Computed values

Within DD-PBE0 on HSE06 geometries, silicon-site iron in beta-trisilicon tetranitride (charge 0, spin 2, about Cs symmetry, nucleus: N with 2 Si at 1.73 to 1.74 Å and 1 Fe at 1.81 Å, 1.81 Å from the atom with the most spin) (remark: the ground state is unsure) is found to have an isotropic ¹⁴N hfcc of -1.28 MHz, a ¹⁴N anisotropic hyperfine constant b (A∥ = a + 2b) of -2.47 MHz and a Voronoi atomic spin population ρ of -0.032 electrons.